crystal  case  theory  remark  result
the gas-phase reaction Ta(SiCl3)Cl4 → TaCl4 + SiCl3  -  a collision-limit estimate on r2SCAN-D4//PBE0-D3(BJ)  not checked against measurements  common logarithm of an upper bound on the high-pressure-limit rate constant in s⁻¹ at 200 °C -0.1; common logarithm of an upper bound on the high-pressure-limit rate constant in s⁻¹ at 300 °C 3.3; common logarithm of an upper bound on the high-pressure-limit rate constant in s⁻¹ at 400 °C 5.7
dication [Ga(NH3)3(OH)(H2O)2]²⁺ in water  octahedral structure, 2S + 1 = 1  B3LYP-D4/C-PCM with no outer waters  -  highest harmonic frequency 3826 cm-1
gas-phase reaction HfH → Hf + H  -  PBE0-D3(BJ)  spin-orbit coupling is treated only roughly  Hf-H bond length to the leaving ligand in the reactant 1.816 Å; total Mayer-Wiberg bond order to the leaving ligand 0.90; relaxed force constant of the breaking bond 167 N/m; q_Bader(leaving ligand) in the reactant -0.56 e; non-ZPE-corrected dissociation energy to fragments in their unrelaxed geometries 262 kJ/mol
surface obtained from bare a-InGaZnO4 by exchanging 6.0 O per nm² for 2 Br apiece  removal of one surface atom as ZnBr2(g), periodic surface cell, 1.16 nm² in area  r2SCAN+rVV10  not checked against measurements; a rebuilt layer, which a real surface needn't reach; an upper bound; one patch of a glass that a learned potential made  ΔE_removal at the most favorable site found, with any ligands drawn from the surface 2.92 eV